First-principles data

calcium aluminum fluoride (CaAlF6) [Fm-3m], (001) surface plane, 8.1 Å thin film / WC (remark: doubtful) / work function: 9.40 eV
ordered CuInTe0.5Se0.5S [P1] / B3LYP+SOC (remark: doubtful: the k-mesh, or the interpolation on it, may be too coarse) / energy of mixing from CuInSeS and CuInTeS in the P1 structure: 3.568 meV/atom
chalcopyrite CuGaS2, tellurium dopant on a copper site (Te_Cu), 1/8 substitution / r2SCAN / net spin moment of the cell: 1 μB / largest spin moment on one atom: 0.222 μB
CaMg2Cu2 [I4/mmm], neutral Ca-on-Cu antisite, 25-atom cell / r2SCAN / largest shift of a host atom: 0.568 Å